Simulation summary

harmonic transition-state theory on RPBE//rev-vdW-DF2 run on elementary step CH3CH2CH* → CH3CH2C* + H* on the Si-terminated (011) surface of PtSi (axes b < a < c) (remark: the surface itself rearranges) finished: log10 of the backward rate constant in s⁻¹ (300 °C, per site at unit coverages) = 2.8
r2SCAN+rVV10 run on porous organosilicate glass (SiCOH) with two methyl groups to three Si (modelled as Si27C18O45H54), one Ne atom, at one cell's bottleneck, centred 2.72 Å from the nearest atom of the undisturbed glass, closest contact Ne to H 2.74 Å (remark: the glass is a bond-switching model; the top is approximate, as no saddle converged) finished: length of the hop over the barrier = 1.1 Å, largest net move of an atom of the glass in the hop over the barrier = 0.1 Å, barrier of that single hop from its shallower side (at coarser settings) = 0.00 eV, barrier of that single hop from its deeper side (at coarser settings) = 0.00 eV
LAK on r2SCAN geometries run on amorphous InGaZnO_x (In/Ga/Zn molar ratio 5/1/3), O atom (bonded to 3 In and 1 Zn; 2.58 Å from the defect) at interstitial H (charge -1; as a hydroxyl; nearest metals Zn at 2.4 Å, Zn at 2.5 Å, In at 2.5 Å, In at 2.9 Å and In at 3.3 Å) (remark: such values missed their lab check; a learned potential made the glass; it may ionize in a larger cell; metals trap two of the electrons, and in HSE06 such forms are almost never as stable as charge +1; includes a lasting rearrangement of the glass) finished: quadrupole coupling C_Q of ¹⁷O = -1.53 MHz
BEEF-vdW on rev-vdW-DF2 geometries run on pristine (100) facet of Cu, ordered monolayer of the thiol C2H6S (R-SH → RS* + ½ H2, R = ethyl), surface density 5.26 molecules per nm², 2 in each cell (remark: not checked against measurements) finished: work function of the uncoated surface = 4.74 eV
optB88-vdW//rev-vdW-DF2 run on the reaction CHCHCHCCH* → CHCHCH* + CHC* on Si-terminated IrSi(011) (axes b < a < c) (remark: the same calculation in rev-vdW-DF2 missed its lab check) finished: activation barrier from the adsorbed reactant = 1.32 eV
ωB97M-V/SMD//B3LYP-D4 run on aqueous cleavage of the Si-Si bond of SiH(OH)-SiH2 in the ring SiH(OH)(SiH2)4 (a cluster model of amorphous silicon) by HF, 1 M etchant, 3 more waters treated explicitly, associative channel (remark: this method missed its lab check) finished: electronic energy of the reactant complex relative to the separated reactants = -36.9 kJ/mol, electronic energy of the first transition state relative to the separated reactants (Si-F forms and 2 H transfers) = -4.0 kJ/mol, electronic energy of the first intermediate relative to the separated reactants (adduct) = -14.8 kJ/mol, electronic energy of the second transition state relative to the separated reactants (Si-Si breaks) = 11.8 kJ/mol, electronic energy of the second intermediate relative to the separated reactants (with the bond broken and a new group on the center) = -4.3 kJ/mol, electronic energy of the third transition state relative to the separated reactants (H transfer) = 0.6 kJ/mol
PBEsol run on rutile TiO2 supercell (8 formula units) with 6 Ge substituting for Ti, one SQS supercell, lattice relaxed at 0 GPa, space group Imm2, axes as in ideal rutile with a ≤ b (remark: the same calculation in PBEsol on the r2SCAN+rVV10 structure missed its lab check) finished: optical permittivity along a = 5.04, optical permittivity along b = 5.04, optical permittivity along c = 5.62
r²SCAN run on reduced-density amorphous InGaZnO4 (ρ = 4.75 g cm⁻³), O atom (bonded to 2 In and 2 Zn; 3.69 Å from the defect) at an O vacancy holding one H (charge +1; as H on metal; the missing O was bonded to 2 In and 1 Ga; nearest metals Ga at 1.9 Å, In at 2.4 Å, In at 2.9 Å, Zn at 3.3 Å and Zn at 4.0 Å) (remark: not checked against measurements; a learned potential made the glass; without the cell's charged background, about 0.2 eV higher per unit of positive charge; with the core hole its sign may differ) finished: initial-state O 1s binding-energy shift (relative to its element's mean in the defect-free film) = 0.39 eV, initial-state O 1s binding-energy shift (relative to the same atom without the defect) = 0.12 eV
HSE06 run on beta-SiC, N interstitial defect, 3C polytype, charge 0, spin 1/2, about C2v symmetry, nucleus: Si with 4 C at 1.79 to 1.90 Å, 1.79 Å from the atom with the most spin, mean of 2 alike (remark: the isotropic part lacks core polarization) finished: principal ²⁹Si hyperfine value (smallest in size) = 36.0 MHz, principal ²⁹Si hyperfine value (middle in size) = 36.5 MHz, principal ²⁹Si hyperfine value (largest in size) = 39.4 MHz
r2SCAN on r2SCAN+rVV10 geometries run on pristine rhodium (111) substrate, adsorbed product of the step W(CO)5* → W(CO)4* + CO* (earlier: W(CO)6 dissociates at its bond to CO), adsorbed at an areal density of 1.01/nm² (remark: the product may have lower forms) finished: work function with the adsorbate = 5.72 eV
rev-vdW-DF2 run on surface reaction CH3CH2CH2_ads → CH3CHCH2_ads + H_ads on CoAl(110), Al/Co termination finished: C-H distance in the transition state (breaking bond) = 1.44 Å, magnitude of the transition state's imaginary frequency (rigid slab) = 672 cm-1, net Bader charge on the adsorbate in the transition state = -0.57 e, zero-point correction to the forward barrier = -0.11 eV
r2SCAN+rVV10 run on clean GaN (10-10) facet, reaction C3H8(g) → CH(CH3)2* + H* (dissociative adsorption; CH(CH3)2 goes to the Ga atom and H to the N atom) at two bonded surface atoms (bare Ga and bare N), surface cell area 1.32 nm² finished: zero-point correction to the activation barrier (from the adsorbed state) = -0.13 eV, zero-point correction to the transition-state energy (relative to the separated reactants) = -0.10 eV, zero-point correction to the adsorption energy before reaction = 0.02 eV, zero-point correction to the reaction energy (from the separated reactants to the product) = 0.04 eV